{"formula": "polar o-phase (Pca21) Hf0.5Zr0.5O2 containing uncompensated O vacancies at a site concentration of 1.56%", "case": "zero pressure, one Hf16Zr16O63 SQS", "xc": "DFT (PBEsol)", "remark": "not checked against measurements", "Hill-averaged bulk modulus [GPa]": 210, "polycrystalline shear modulus in the Hill approximation [GPa]": 107}
{"formula": "polar Pca2₁ Hf0.5Zr0.5O2 containing Lu on 18.8% of cation sites together with compensating O-site vacancies on 4.69% of O sites", "case": "zero pressure, one Hf13Zr13Lu6O61 SQS", "xc": "r2SCAN meta-GGA", "remark": "not checked against measurements; the polar phase is strongly distorted", "Hill-averaged bulk modulus [GPa]": 207, "polycrystalline shear modulus in the Hill approximation [GPa]": 89}
{"formula": "Y/W co-substituted Pca2₁ Hf0.5Zr0.5O2 (Y on 12.5% of cation sites, W on 6.25% of cation sites)", "case": "zero pressure, one Hf13Zr13Y4W2O64 SQS", "xc": "DFT (PBEsol)", "remark": "not checked against measurements", "Hill-averaged bulk modulus [GPa]": 187, "polycrystalline shear modulus in the Hill approximation [GPa]": 94}
{"formula": "Hf0.5Zr0.5O2 in the monoclinic P21/c phase with cation-site fractions of 6.25% Al and 3.12% Ge and a compensating O-site vacancy fraction of 1.56%", "case": "zero pressure, one Zr15Hf14Al2GeO63 SQS", "xc": "r2SCAN+rVV10", "remark": "not checked against measurements", "Hill-averaged bulk modulus [GPa]": 210, "polycrystalline shear modulus in the Hill approximation [GPa]": 89}
{"formula": "Gd,Ti-codoped polar orthorhombic (Pca2_1) HfO2 with Gd on 12.5% and Ti on 6.25% of the cation sites and compensating vacancies on 3.12% of the O sites", "case": "zero pressure, one Hf26Gd4Ti2O62 SQS", "xc": "DFT (PBEsol)", "remark": "not checked against measurements; the polar phase is strongly distorted", "Hill-averaged bulk modulus [GPa]": 207, "polycrystalline shear modulus in the Hill approximation [GPa]": 90}
{"formula": "tetragonal (P42/nmc) ZrO2 with Y on 12.5% of the cation sites and compensating vacancies on 3.12% of the O sites, with the dopants filling adjacent cation planes in turn, normal to the polar phase's a axis", "case": "stress-free, Zr28Y4O62 cell", "xc": "r2SCAN+rVV10", "remark": "not checked against measurements; the tetragonal cell is distorted, and is tetragonal only on average", "Hill-averaged bulk modulus [GPa]": 194, "polycrystalline shear modulus in the Hill approximation [GPa]": 75}
{"formula": "polar Pca2₁ HfO2 containing Sc on 6.25% of cation sites together with compensating O-site vacancies on 1.56% of O sites", "case": "zero pressure, one Hf30Sc2O63 SQS", "xc": "r2SCAN meta-GGA", "remark": "not checked against measurements", "Hill-averaged bulk modulus [GPa]": 217, "polycrystalline shear modulus in the Hill approximation [GPa]": 111}
{"formula": "polar Pca2₁ HfO2 containing La on 6.25% of cation sites together with compensating O-site vacancies on 1.56% of O sites", "case": "zero pressure, one Hf30La2O63 SQS", "xc": "DFT-LDA", "remark": "not checked against measurements", "Hill-averaged bulk modulus [GPa]": 220, "polycrystalline shear modulus in the Hill approximation [GPa]": 107}
{"formula": "monoclinic (P21/c) Hf0.5Zr0.5O2 with Sn on 18.8% of the cation sites", "case": "stress-free, one quasi-random Hf13Zr13Sn6O64 cell", "xc": "r2SCAN+rVV10", "remark": "not checked against measurements", "Hill-averaged bulk modulus [GPa]": 186, "polycrystalline shear modulus in the Hill approximation [GPa]": 76}
{"formula": "tetragonal polymorph of Hf0.5Zr0.5O2 (P42/nmc) with 3.12% of its cation sites taken by Sc and 3.12% by P", "case": "zero pressure, one Hf15Zr15ScPO64 SQS", "xc": "r2SCAN+rVV10", "remark": "not checked against measurements", "Hill-averaged bulk modulus [GPa]": 194, "polycrystalline shear modulus in the Hill approximation [GPa]": 44}
{"formula": "Y,Ge-codoped polar orthorhombic (Pca2_1) ZrO2 with Y on 12.5% and Ge on 6.25% of the cation sites and compensating vacancies on 3.12% of the O sites", "case": "zero pressure, one Zr26Y4Ge2O62 SQS", "xc": "HSE06 hybrid DFT", "remark": "not checked against measurements; the polar phase is strongly distorted", "Hill-averaged bulk modulus [GPa]": 182, "polycrystalline shear modulus in the Hill approximation [GPa]": 82}
{"formula": "Gd,Si-codoped polar orthorhombic (Pca2_1) ZrO2 with Gd on 12.5% and Si on 6.25% of the cation sites and compensating vacancies on 3.12% of the O sites", "case": "zero pressure, one Zr26Gd4Si2O62 SQS", "xc": "r2SCAN meta-GGA", "remark": "not checked against measurements; the polar phase is strongly distorted", "Hill-averaged bulk modulus [GPa]": 180, "polycrystalline shear modulus in the Hill approximation [GPa]": 78}